DFT results

[vdW-DF3-opt2] La2Ir5B4 (space group Fmmm), neutral B vacancy, 33-atom cell: mean density of states in a window of roughly ±0.4 eV centred on EF = 0.227 states/eV per atom
[r2SCAN meta-GGA] Ag2SbSeTe2 (space group Cmc21, no. 36) (remark: without LO-TO splitting): maximum zone-center phonon frequency (no LO-TO splitting) = 215 cm^-1
[r²SCAN+D4] Al2NP (space group Cm, no. 8): volume = 14.6 A^3/atom
[HSE06 hybrid DFT] Ga7AlP8 (space group R3m), neutral Ga vacancy (site 4 of 7), 48-atom cell, from the pure elements (remark: doubtful: it includes the strain energy of another functional's geometry): formation energy = 5.50 eV
[DFT (PBEsol)] CuGa3Hf3 (space group C2/m, no. 12): mean density of states in a window of roughly ±0.4 eV centred on EF = 0.567 states/eV per atom, VRH shear modulus G = 74.20 GPa, aggregate Young's modulus Y (VRH) = 188.8 GPa, Poisson's ratio (Voigt–Reuss–Hill average) = 0.272
[r2SCAN meta-GGA] InN6Sc2Y3 (space group Cm, no. 8), La_Y center (site 2 of 3), 1 in 6: substitutional energy = 1.68 eV
[vdW-DF3-opt2] NiPdSnZr (space group F-43m, no. 216): mean density of states in a window of roughly ±0.2 eV centred on EF = 0.521 states/eV per atom, avg. Fermi velocity vF = 4.132 10⁵ m/s
[HSE06 hybrid DFT] W2Mo3Se10, P substituting for Se (site 2 of 5) in a sheet, 1 in 20 (remark: doubtful: the result may have an error that comes from the set-up or the analysis): highest spin magnetic moment among all atomic sites = 0.295 Bohr magnetons